HSEsol run on RbTlSe2 (space group I4/mcm) finished: formation enthalpy = -0.75 eV/atom
r2SCAN run on Li3Ba2Ca (space group P63/mmc) finished: formation enthalpy = 0.03 eV/atom
r2SCAN run on LiNi2H3 (space group P3112) finished: V/N = 6.4 Å³ per atom
r²SCAN+rVV10 run on monoclinic O6 Pd1 Si2 (space group C2/m) finished: D_calc = 3.93 g/cm^3, energy above the convex hull of competing phases = 86 meV atom⁻¹, cohesive energy Ec = 5.58 eV/atom
r²SCAN+U fit to orders, Monte Carlo run on tetragonal lanthanum actinium iron oxide (LaAc3Fe4O12) (space group P4_2/nmc), transition: Néel finished: Néel temperature from energy mapping = 658 K
PBEsol against the same mixture run on trigonal Mg-Pb-Bi compound Mg5PbBi2 (space group P-3m1), compare: mixture finished: ΔE vs. competing-phase mixture (PBEsol) = 14 meV atom⁻¹
r²SCAN+U run on monoclinic lithium nickel tin oxide (Li2NiSnO4) (space group P2/m) finished: D_calc = 5.43 g/cm^3, energy above the convex hull of competing phases = 20 meV atom⁻¹
r2SCAN run on orthorhombic Gd-Pd-Zn compound Gd6PdZn3 (space group Immm) finished: D_calc = 8.03 g/cm^3, energy above the convex hull of competing phases = 52 meV atom⁻¹, cohesive energy Ec = 3.60 eV/atom, density of states at the Fermi level = 0.94 per eV per atom